First-principles data

- B2 NiAl [Pm-3m]: TM density of states within about 0.4 eV of the Fermi energy 0.458 states/eV per atom
- Mo₉Pt₂Ag [P2/m], neutral antisite Ag on the Pt sublattice, 24-atom cell: MS-B86bl density of states within about 0.4 eV of the Fermi energy 0.729 states/eV per atom
- TaNbW₂ [F4̄3m]: r2SCAN+SOC density of states within about 0.4 eV of the Fermi energy 0.704 states/eV per atom
- HfCoIn₅ [P4/mmm], Al at the In position (12-fold site), 1 in 20: PBEsol density of states within about 0.4 eV of the Fermi energy 0.477 states/eV per atom
- PdAu₂Sn₂ [C2/c], neutral antisite Sn on the Pd sublattice, 30-atom cell: HSE06 density of states within about 0.4 eV of the Fermi energy 0.301 states/eV per atom
- V₅Mo [P3̄m1], Hf at the vanadium position (site 1 of 3), 1 in 30: r2SCAN+SOC density of states within about 0.4 eV of the Fermi energy 1.333 states/eV per atom
- Rh2Al5 [P63/mmc], Ga substituting for Al (next to 6 Al and 6 Rh), 1 in 20: SCAN density of states within about 0.4 eV of the Fermi energy 0.171 states/eV per atom
- Mg₆Rh₂Pd [P3̄m1], Zn at the Mg position (next to 3 Mg, 1 Pd and 3 Rh), 1 in 24: r²SCAN density of states within about 0.4 eV of the Fermi energy 0.315 states/eV per atom
- IrPt₂PdSi₄ [Pm], Ge at the Si position (site 4 of 4), 25% Ge: PBEsol density of states within about 0.4 eV of the Fermi energy 0.240 states/eV per atom
- RuN2 [Pnnm]: WC density of states within about 0.4 eV of the Fermi energy 0.524 states/eV per atom
- ZrNb₅N₆ [R32]: r²SCAN density of states within about 0.4 eV of the Fermi energy 0.283 states/eV per atom
- Ti₄N₃ [I4/mmm], neutral N vacancy (site 1 of 2), 35-atom cell: HSE12 density of states within about 0.4 eV of the Fermi energy 0.385 states/eV per atom